Within r2SCAN meta-GGA, a Zn atom (bonded to 4 O; 3.97 Å from the defect) at an O vacancy holding one H (charge +1; as H on metal; the missing O was bonded to 1 Ga and 2 Zn; nearest metals Ga at 1.7 Å, Zn at 1.9 Å, Zn at 2.9 Å, Ga at 3.4 Å and Zn at 3.4 Å) in amorphous oxide with a metal composition of In:Ga:Zn = 1:1:4 (remark: such values missed their lab check; a learned potential made the glass) is found to have a ⁶⁷Zn quadrupole coupling constant (C_Q) of 12.9 MHz and an asymmetry parameter η of the electric field gradient tensor of 0.70. gas-phase dissociative attachment (e + C(OH) → OH + C⁻) was studied in r2SCAN-D4//ωB97X-D3(BJ) (remark: not checked against measurements), where its thermochemical threshold Eth(0 K) equals 4.07 eV.